Simulation summary

- Ge, gold substitutional, charge state -1: HSE06 (remark: rough, as its electronic state depends on the k-points) Au–Ge distance to the 4 nearest Ge neighbors 2.45 Å